{"formula": "Al3P2As", "sg": "P3m1", "case": "-1.6% biaxial strain in the (0001) plane", "xc": "GGA-PBEsol", "strain normal to the (0001) plane [%]": 0.910}
{"formula": "Si2GeC", "sg": "P63mc, #186", "case": "(0001) in-plane biaxial strain of +3%", "xc": "GGA-PBE", "strain normal to the (0001) plane [%]": -1.031}
{"formula": "Hf3NbN4", "sg": "R-3m, #166", "case": "(0001) in-plane biaxial strain of -2%", "xc": "GGA-PBE", "strain normal to the (0001) plane [%]": 1.894}
{"formula": "YAlO3", "sg": "R-3c", "case": "+3% biaxial strain in the (0001) plane", "xc": "GGA-PBE", "strain normal to the (0001) plane [%]": -1.340}
{"formula": "LaBiAl2O6", "sg": "R32, #155", "case": "(0001) in-plane biaxial strain of +1%", "xc": "r²SCAN", "strain normal to the (0001) plane [%]": -0.466}
{"formula": "Ti4VCN4", "sg": "R3m, #160", "case": "(0001) in-plane biaxial strain of -0.75%", "xc": "GGA-PBE", "strain normal to the (0001) plane [%]": 0.504}
{"formula": "Mo4S7Se", "sg": "P3m1, #156", "case": "(0001) in-plane biaxial strain of -1.5%", "xc": "PBE+D3(BJ)", "strain normal to the (0001) plane [%]": 0.536}
{"formula": "VMoN2", "sg": "P3m1, #156", "case": "(0001) in-plane biaxial strain of -1%", "xc": "GGA-PBEsol", "strain normal to the (0001) plane [%]": 0.515}
{"formula": "Ga3NO3", "sg": "P63/m, #176", "case": "(0001) in-plane biaxial strain of -0.5%", "xc": "GGA-PBEsol", "strain normal to the (0001) plane [%]": 0.350}
{"formula": "MoCrS2Se2", "sg": "P3m1, #156", "case": "(0001) in-plane biaxial strain of -2.4%", "xc": "rev-vdW-DF2", "strain normal to the (0001) plane [%]": 1.970}
{"formula": "Zr3Si3N8", "sg": "P-6, #174", "case": "(0001) in-plane biaxial strain of +1.6%", "xc": "GGA-PBE", "strain normal to the (0001) plane [%]": -0.882}
{"formula": "KCaCO3F", "sg": "P-6m2, #187", "case": "(0001) in-plane biaxial strain of +2%", "xc": "r²SCAN", "strain normal to the (0001) plane [%]": -0.878}
{"formula": "W2Mo2S7Te", "sg": "P3m1, #156", "case": "(0001) in-plane biaxial strain of +2.25%", "xc": "PBE+D3(BJ)", "strain normal to the (0001) plane [%]": -0.733}
{"formula": "Ti4CdSnC2", "sg": "P-6m2", "case": "+2.4% biaxial strain in the (0001) plane", "xc": "DFT-LDA", "strain normal to the (0001) plane [%]": -1.227}
{"formula": "ZrTaNb2N4", "sg": "P3m1", "case": "+2.4% biaxial strain in the (0001) plane", "xc": "r²SCAN", "strain normal to the (0001) plane [%]": -1.149}
{"formula": "Hf2ZrSSe5", "sg": "P3m1", "case": "+0.5% biaxial strain in the (0001) plane", "xc": "PBE+D3(BJ)", "strain normal to the (0001) plane [%]": -0.205}
{"formula": "In4Te2SeS", "sg": "P3m1, #156", "case": "(0001) in-plane biaxial strain of +3%", "xc": "PBE+D3(BJ)", "strain normal to the (0001) plane [%]": -2.396}
{"formula": "Ge3Si3N8", "sg": "R3, #146", "case": "(0001) in-plane biaxial strain of +1.5%", "xc": "GGA-PBE", "strain normal to the (0001) plane [%]": -0.665}
{"formula": "ScInGa2O6", "sg": "P3m1, #156", "case": "(0001) in-plane biaxial strain of +1%", "xc": "GGA-PBEsol", "strain normal to the (0001) plane [%]": -0.773}
{"formula": "Co3NiSi4", "sg": "R3, #146", "case": "(0001) in-plane biaxial strain of -3%", "xc": "GGA-PBEsol", "strain normal to the (0001) plane [%]": 2.587}
{"formula": "Al2O3", "sg": "R3m, #160", "case": "(0001) in-plane biaxial strain of +1.5%", "xc": "r²SCAN", "strain normal to the (0001) plane [%]": -0.749}
{"formula": "Al4TeSe2S", "sg": "P3m1, #156", "case": "(0001) in-plane biaxial strain of +1.5%", "xc": "PBE+D3(BJ)", "strain normal to the (0001) plane [%]": -0.880}
{"formula": "TaNb2CN2", "sg": "P-6m2, #187", "case": "(0001) in-plane biaxial strain of +4.5%", "xc": "GGA-PBEsol", "strain normal to the (0001) plane [%]": -1.288}
{"formula": "InGa2SbBi2", "sg": "P3m1, #156", "case": "(0001) in-plane biaxial strain of -0.75%", "xc": "r²SCAN", "strain normal to the (0001) plane [%]": 0.424}
{"formula": "trigonal GeSb4Te7", "case": "(0001) in-plane biaxial strain of -0.5%", "xc": "rev-vdW-DF2", "strain normal to the (0001) plane [%]": 0.541}
{"formula": "8H-ZnS", "sg": "P63mc, #186", "case": "(0001) in-plane biaxial strain of -1.2%", "xc": "r²SCAN", "strain normal to the (0001) plane [%]": 0.755}
{"formula": "MnFeGe", "sg": "P63/mmc", "case": "+1% biaxial strain in the (0001) plane", "xc": "GGA-PBEsol", "strain normal to the (0001) plane [%]": -0.463}
{"formula": "Sn5C4Ge", "sg": "R3m", "case": "+1.5% biaxial strain in the (0001) plane", "xc": "rev-vdW-DF2", "strain normal to the (0001) plane [%]": -1.455}
{"formula": "ilmenite-type LiNbO3", "sg": "R-3", "case": "-1.5% biaxial strain in the (0001) plane", "xc": "GGA-PBEsol", "strain normal to the (0001) plane [%]": 0.555}
{"formula": "Hf2P", "sg": "P-62m, #189", "case": "(0001) in-plane biaxial strain of -3%", "xc": "r²SCAN", "strain normal to the (0001) plane [%]": 2.574}
{"formula": "hexagonal GdH3O3", "case": "(0001) in-plane biaxial strain of -1%", "xc": "GGA-PBE", "strain normal to the (0001) plane [%]": 0.719}
{"formula": "InGaPSb", "sg": "P3m1, #156", "case": "(0001) in-plane biaxial strain of +2.4%", "xc": "GGA-PBE", "strain normal to the (0001) plane [%]": -0.914}